DFT results

* Mo transport along the (10-13)/[1-210] symmetric tilt grain boundary in hexagonal close-packed Ru: r2SCAN meta-GGA (remark: this method missed its lab check) diffusion barrier of the Mo_RuV_Ru pair along [1-210] 1.26 eV, diffusion barrier of the Mo_RuV_Ru pair along [30-3-2] 2.80 eV